DFT results

Crystal, Symmetry, Case, Functional, Remark, Result, experiment
Nb3Hf, "P4/mmm, no. 123", -, DFT (LDA), -, density of states within about 0.2 eV of the Fermi level 1.514 states/eV per atom; mean Fermi velocity 4.140 10⁵ m/s, -
WHfO5, "Pm, no. 6", "+3% (100) biaxial strain, out-of-plane dimension fixed", DFT-PBEsol, -, "energy relative to the unstrained cell 24.88 meV/atom; mean in-plane stress, positive in tension 9.776 GPa", -
Ti3Cu2TeP6O24, "R3, no. 146", "+3% (0001) biaxial strain, out-of-plane dimension fixed", DFT-PBEsol, -, "energy relative to the unstrained cell 18.37 meV/atom; mean in-plane stress, positive in tension 7.117 GPa", -
2H-SnS2, -, (0001) plane strained biaxially by -0.8%, r2SCAN+D3(BJ), -, "energy relative to the unstrained cell 1.615 meV/atom; mean in-plane stress, positive in tension -1.351 GPa", -
MoRu3, P-6m2, "+3% uniaxial strain along [11-20], other dimensions held", DFT-PBE, -, calculated band gap 0.00 eV, -
AlIn3N2Sb2, "Cmm2, no. 35", under 3 GPa pressure, WC, -, density of states within about 0.2 eV of the Fermi level 0.261 states/eV per atom, -
FeNi, "R-3m, no. 166", (0001) plane strained biaxially by +0.5%, DFT-r2SCAN, -, density of states within about 0.2 eV of the Fermi level 0.851 states/eV per atom; mean Fermi velocity 3.785 10⁵ m/s; spin polarisation near the Fermi level -69.07 %; largest spin moment on one atom 2.834 μB, "unstrained Fe0.5Ni0.5 (alloy, Fm-3m): ordered moment = 2.6 μB (for Fe, neutron diffraction and magnetometry)"
PtMnSb, "F-43m, no. 216", -, DFT (LDA), without LO-TO splitting, highest zone-center phonon 182 cm-1, -